Compound & Symmetry & Case & Functional & Remark & Result \\
\hline
AlB2-type ScB2 & P6/mmm & Sr substituting for Sc, 25% Sr & GGA-PBEsol & - & average DOS within approximately ±0.4 eV of the Fermi level 0.361 states/eV per atom \\
LaRhNiGa₂ & P4/nmm & neutral Ga vacancy (V_Ga) (5-fold site), 30-atom cell & GGA-PBEsol & - & average DOS within approximately ±0.4 eV of the Fermi level 0.593 states/eV per atom \\
Y5S7 & C2/m & - & AM05 & - & average DOS within approximately ±0.4 eV of the Fermi level 0.174 states/eV per atom \\
MgNiSi & P4/nmm & Cu dopant on a Ni site (Cu_Ni), 1 in 8 & WC & - & average DOS within approximately ±0.4 eV of the Fermi level 0.475 states/eV per atom \\
La2Cr2C3 & C2/m & - & mBEEF & - & average DOS within approximately ±0.4 eV of the Fermi level 0.654 states/eV per atom \\
ZrRh₆Al & P4/mmm & - & r²SCAN & - & average DOS within approximately ±0.4 eV of the Fermi level 0.803 states/eV per atom \\
SrHf₂N₃ & Immm & neutral Hf self-interstitial (Hfᵢ), 30-atom cell & GGA-PBEsol & - & average DOS within approximately ±0.4 eV of the Fermi level 0.267 states/eV per atom \\
Ti3Fe8Pt & P3m1 & neutral Fe vacancy (site 2 of 4), 36-atom cell & GGA-PBEsol & doubtful & average DOS within approximately ±0.4 eV of the Fermi level 1.176 states/eV per atom; degree of spin polarisation around EF -12.48 %; net μ_spin per cell 27.22 μ_B; largest atomic spin magnetic moment 1.737 μ_B \\